Calculated properties

1. ZnGeTeO6 (P321, No. 150): r2SCAN high-frequency dielectric constant ε_∞ (r2SCAN) 4.06
2. As4S3 (P21/m, No. 11): r2SCAN high-frequency dielectric constant ε_∞ (r2SCAN) 5.50